DFT results

Task: estimate the r2SCAN+rVV10 result for GaN in the NaCl (B1) structure containing 8.33% calcium and 4.17% niobium on the metal sites (cell and ions relaxed to zero stress, single Ga<sub>42</sub>Ca<sub>4</sub>Nb<sub>2</sub>N<sub>48</sub> SQS cell).
Answer: effective coordination number of Ga 5.6, mean bond length of Ga 2.110 Å, effective coordination number of Nb 5.5, mean bond length of Nb 2.088 Å, effective coordination number of Ca 6.0 and mean bond length of Ca 2.311 Å

Q: What does r2SCAN+rVV10 give for gallium-doped Hf<sub>0.5</sub>Zr<sub>0.5</sub>O<sub>2</sub>, antipolar orthorhombic phase (Pbca), 12.5% of cation sites doped, 3.12% of oxygen sites vacant as compensation (coherent with the (111) plane of the polar phase at +2% biaxial strain, in its own most stable orientation, one SQS supercell (Hf<sub>14</sub>Zr<sub>14</sub>Ga<sub>4</sub>O<sub>62</sub>))?
A: The effective coordination number of Ga is 5.3, the mean bond length of Ga is 2.015 Å, the effective coordination number of Hf is 6.4, the mean bond length of Hf is 2.129 Å, the effective coordination number of Zr is 6.6 and the mean bond length of Zr is 2.154 Å.

Task: estimate the r2SCAN+rVV10 result for layered hexagonal (held flat) GaN with Zn on 25% of the cation sites and Ge on 25% of the cation sites (stress-free, one quasi-random Ga24Zn12Ge12N48 cell).
Answer: effective coordination number of Ga 3.5, mean bond length of Ga 1.938 Å, effective coordination number of Zn 3.5, mean bond length of Zn 2.003 Å, effective coordination number of Ge 3.7 and mean bond length of Ge 1.890 Å

Task: estimate the r2SCAN+rVV10 result for zinc blende GaN with Li on 2.08% of the cation sites and Hf on 4.17% of the cation sites (stress-free, one quasi-random Ga45Hf2LiN48 cell).
Answer: effective coordination number of Ga 4.0, mean bond length of Ga 1.946 Å, effective coordination number of Li 4.0, mean bond length of Li 2.028 Å, effective coordination number of Hf 4.0 and mean bond length of Hf 2.033 Å